DFT results

An O atom (bonded to 3 Ga; 3.46 Å from the defect) at interstitial H (charge -1; as a hydroxyl; nearest metals Ga at 2.4 Å, Ga at 2.4 Å, Ga at 2.5 Å, In at 2.6 Å and Ga at 2.8 Å) in amorphous In-Ga-Zn oxide (In:Ga:Zn = 1:4:1) was studied in LAK on r2SCAN geometries (remark: such values missed their lab check; a learned potential made the glass; metals trap two of the electrons, and in HSE06 such forms are almost never as stable as charge +1; includes a lasting rearrangement of the glass), where its ¹⁷O QCC (C_Q) equals 5.81 MHz.
An O atom (bonded to 1 In and 2 Ga; 2.98 Å from the defect) at an O vacancy (charge +2; the missing O was bonded to 2 In and 2 Ga; nearest metals Ga at 2.2 Å, In at 2.4 Å, In at 2.5 Å, Ga at 3.0 Å and Ga at 3.3 Å) in amorphous In-Ga-Zn-O (In:Ga:Zn = 2:3:1) was studied in r2SCAN (remark: such values missed their lab check; a learned potential made the glass), where its ¹⁷O QCC (C_Q) equals 6.19 MHz and its asymmetry parameter η of the electric field gradient tensor equals 0.35.
Within HSE06 on r2SCAN geometries, an O atom (neighbours Zn at 1.97 Å (which has 4 O), Zn at 2.00 Å (4 O), Zn at 2.03 Å (4 O), Zn at 2.15 Å (4 O); 2.53 Å from the defect) at an O vacancy (charge +2; the missing O was bonded to 4 Zn; nearest metals Zn at 2.2 Å, Zn at 2.4 Å, Zn at 2.5 Å, Zn at 2.8 Å and Zn at 3.5 Å) in In-Zn-O in the amorphous phase (In:Zn at. ratio 1:3) (remark: such values missed their lab check; a learned potential made the glass) is found to have a ¹⁷O QCC (C_Q) of -2.20 MHz and an asymmetry parameter η of the electric field gradient tensor of 0.64.
An O atom (bonded to 1 In, 1 Ga and 1 Zn; 3.16 Å from the defect) at an O vacancy holding one H (charge +1; as H on metal; the missing O was bonded to 4 In; nearest metals In at 2.0 Å, In at 2.2 Å, In at 2.2 Å, In at 2.3 Å and Ga at 3.3 Å) in amorphous In-Ga-Zn-O (In:Ga:Zn = 3:2:1) was studied in r2SCAN (remark: such values missed their lab check; a learned potential made the glass), where its ¹⁷O QCC (C_Q) equals 4.21 MHz and its asymmetry parameter η of the electric field gradient tensor equals 0.45.
Within r2SCAN, an O atom (bonded to 1 In, 1 Ga and 1 Zn; 3.44 Å from the defect) at an O vacancy (charge +2; the missing O was bonded to 1 In, 1 Ga and 2 Zn; nearest metals Zn at 1.5 Å, Ga at 2.3 Å, In at 2.4 Å, Ga at 3.2 Å and Zn at 3.3 Å) in low-density non-crystalline InGaZnO4 (mass density 5.53 g/cm³) (remark: such values missed their lab check; a learned potential made the glass) is found to have a ¹⁷O QCC (C_Q) of 5.78 MHz and an asymmetry parameter η of the electric field gradient tensor of 0.32.
An O atom (bonded to 3 In; to 4 In without the defect; 3.12 Å from the defect) at interstitial H (charge -1; as a hydroxyl; nearest metals Ga at 2.5 Å, In at 2.7 Å, Ga at 3.1 Å, In at 3.2 Å and Ga at 3.2 Å) in In-Ga-O in the amorphous phase (In:Ga at. ratio 1:2) was studied in LAK on r2SCAN geometries (remark: such values missed their lab check; a learned potential made the glass; the structure isn't a minimum in HSE06; metals trap two of the electrons, and in HSE06 such forms are almost never as stable as charge +1; includes a lasting rearrangement of the glass), where its ¹⁷O QCC (C_Q) equals 4.83 MHz.
An O atom (bonded to 2 In and 2 Zn; 3.91 Å from the defect) at an O vacancy (charge 0; the missing O was bonded to 3 In; nearest metals In at 1.9 Å, In at 2.0 Å, In at 2.5 Å, Zn at 3.0 Å and Zn at 3.1 Å) in In-Zn-O in the amorphous phase (In:Zn at. ratio 2:1) was studied in LAK on r2SCAN geometries (remark: such values missed their lab check; a learned potential made the glass; the sign means little, as η is near 1), where its ¹⁷O QCC (C_Q) equals 1.75 MHz.
An O atom (bonded to 2 Ga and 1 Zn at 1.82 to 2.00 Å) in Ga-Zn-O in the amorphous phase (Ga:Zn at. ratio 2:1) (defect-free quenched configuration #6) was studied in HSE06 on r2SCAN geometries (remark: such values missed their lab check; a learned potential made the glass), where its ¹⁷O QCC (C_Q) equals 5.49 MHz.